DFT results

Al5PBi2Sb2 in Imm2, orthorhombic was studied in optB86b-vdW, where its hole conductivity effective mass (directional harmonic mean) equals 0.114 m0. Within r2SCAN+SOC, Sc2SnSe2S2 in Cm, monoclinic is found to have a hole conductivity effective mass (directional harmonic mean) of 0.517 m0 and a Sc2SnSe4–Sc2SnS4 mixing energy (C2/m endmembers as reference) of 0.280 meV atom⁻¹. Within TASK, sodium metaantimonite in C2/c, monoclinic is found to have a hole conductivity effective mass (directional harmonic mean) of 1.119 m0. Within PBEsol, La2VAsO8 in I-4m2, tetragonal (remark: doubtful) is found to have a hole conductivity effective mass (directional harmonic mean) of 1.631 m0. BaSr3Bi2O in Immm was studied in r2SCAN, where its hole conductivity effective mass (directional harmonic mean) equals 0.250 m0 and its Γ-point frequency of the computational cell's topmost phonon branch equals 281.6 cm⁻¹. Sc3InYN5 in Imm2 was studied in r2SCAN+SOC, where its hole conductivity effective mass (directional harmonic mean) equals 0.464 m0. Within PBEsol, SnPb5S2Te4 in Cm, monoclinic (remark: doubtful) is found to have a hole conductivity effective mass (directional harmonic mean) of 0.125 m0. Within PBEsol, Al4PAs2Sb in Pmm2, orthorhombic is found to have a hole conductivity effective mass (directional harmonic mean) of 0.347 m0, a Hill shear modulus of 37.77 GPa, a VRH Young's modulus of 95.97 GPa, an isotropic Poisson ratio (VRH) of 0.271 and a theoretical Vickers hardness (Hv, empirical model) of 5.703 GPa. Within MS2, Ba6Se3Te2S in C2/m is found to have a hole conductivity effective mass (directional harmonic mean) of 0.522 m0. Pd3ZnO6 in Cmmm, orthorhombic was studied in r2SCAN+rVV10 (remark: doubtful: the gap is so narrow that the bands may be inverted), where its hole conductivity effective mass (directional harmonic mean) equals 1.237 m0. Within MGGAC, MgSc2GeO6 in R3, rhombohedral (remark: doubtful) is found to have a hole conductivity effective mass (directional harmonic mean) of 2.398 m0. Within r2SCAN, CdZn2Se2Te in P3m1, trigonal is found to have a hole conductivity effective mass (directional harmonic mean) of 0.228 m0.